At the HSE06 at r2SCAN's lattice level, the nitrogen–nitrogen complex (N_i–N_i) in AlN (q = +2, point group Cs) shows a shortest N–N bond length at the defect of 1.257 Å.